DFT results

AgAlSe₂ (I2₁2₁2₁, No. 24), Hg_Ag, doped at 1 in 8, biaxially strained by -1.5% in the (100) plane by PBE+D3(BJ) (remark: doubtful: it includes the strain energy of another functional's geometry) => substitution energy 1.0 eV
InBP₂ (R3m, No. 160), Si_P (4-fold site), 1 out of 14 by vdW-DF (remark: doubtful: it includes the strain energy of another functional's geometry) => substitution energy 1.5 eV
TiSe2O6 (P21/c), Sb substituting for Ti, 1 in 4 by PBEsol (remark: doubtful: it includes the strain energy of another functional's geometry) => substitution energy 6.8 eV
Pb3ZrTi2O9 (P4mm), N substituting for O (site 6 of 6), 1 in 18 by PBE => substitution energy 4.9 eV
α-ThSi2-type LaSi₂ (I4₁/amd, No. 141), Sr_La, 1 out of 10 by PET-MAD-S 1.6 (machine-learned potential) => substitution energy 0.8 eV
Sb₄S₅Se (P1, No. 1), Pb_Sb (site 2 of 4), 1 out of 12 by LDA (remark: doubtful: it includes the strain energy of another functional's geometry) => substitution energy -0.2 eV
SrPb3S2Se2 (R-3m), K substituting for Sr, 1 in 4 by PBE => substitution energy 2.5 eV
HgZnTe₂ (R3m, No. 160), Al_Zn, 1 out of 7 by PBEsol => substitution energy 0.8 eV
GeSi₂ (P3m1, No. 156), Bi_Ge (site 1 of 4), 1 out of 12 by PBEsol (remark: doubtful: it includes the strain energy of another functional's geometry) => substitution energy 1.6 eV
Cd₄Se₃S (P4̄3m, No. 215), Cl_S, 1 out of 4 by PBE => substitution energy 0.1 eV
Mg₄ZnO₅ (R3̄m, No. 166), F_O (site 3 of 3), 1 out of 20 by LDA (remark: doubtful: it includes the strain energy of another functional's geometry) => substitution energy 1.4 eV
InGaAsSb (P3m1), S substituting for As, 1 in 9 by PET-OMAD-S (machine-learned potential) => substitution energy -0.1 eV
spinel MgRh₂O₄, In_Mg, 1 out of 8 by PBE (remark: doubtful) => substitution energy 3.4 eV
YNiAl (P31m, No. 157), Cu_Ni (9-fold site), 1 out of 9 by LDA (remark: doubtful: it includes the strain energy of another functional's geometry) => substitution energy 0.4 eV
Ti₂PtNiSi₂ (Pmn2₁, No. 31), Ag_Pt, 1 out of 4 by r2SCAN => substitution energy 2.8 eV
Al₂CS (P3m1, No. 156), Si_Al (4-fold site), 1 out of 18 by PET-OMat-S+D3(BJ) (machine-learned potential) => substitution energy 1.5 eV
Mg3ZnO4 (Pm-3m), In substituting for Mg, 1 in 12 by vdW-DF (remark: doubtful: it includes the strain energy of another functional's geometry) => substitution energy 5.3 eV
Si4GeC3 (P-43m), B substituting for Ge, 1 in 4 by LDA (remark: doubtful: it includes the strain energy of another functional's geometry) => substitution energy -1.9 eV
BiSbSeTe₂ (Cm, No. 8), Cl_Se (3-fold site), 1 out of 6 by PBE+D3(BJ) (remark: doubtful) => substitution energy -0.3 eV
Ga₂NP (P4̄m2, No. 115), O_N, 1 out of 8 by MACE-MPA-0 (machine-learned potential) => substitution energy -2.6 eV
GeBi₂S₂Te₂, As_S (6-fold site) in a sheet, 1 out of 8 by PBEsol => substitution energy 1.1 eV
beta-Li3PO4 (Pmn21), Si substituting for P, 1 in 4 by MACE-MPA-0 (machine-learned potential) => substitution energy 1.0 eV
GeSi₅N₈ (Pm, No. 6), O_N (site 6 of 8), 1 out of 16 by WC (remark: doubtful: it includes the strain energy of another functional's geometry) => substitution energy 0.8 eV
Li₂NbBiO₆ (R3, No. 146), Sn_Bi, 1 out of 4 by LDA => substitution energy -0.7 eV